First-principles data

| crystal | symmetry | functional | heat of formation [eV atom⁻¹] |
|---|---|---|---|
| RuRh<sub>2</sub>H<sub>8</sub> | #123 | r2SCAN | 0.0 |